{"compound": "Nb₄N₃", "space_group": "I4/mmm", "system": "Fe solute, rich limits set by the pure elements or spontaneous vacancies, ignoring other compounds", "method": "optB86b-vdW on r²SCAN geometries", "remark": "the same calculation in r2SCAN missed its lab check", "equilibrium activation energy for diffusion by the Nb vacancy mechanism, relative to its most stable site (Nb-rich limit) [eV]": 5.12, "equilibrium Ea for Nb-vacancy-assisted diffusion from the ground-state site, N-rich [eV]": 3.11}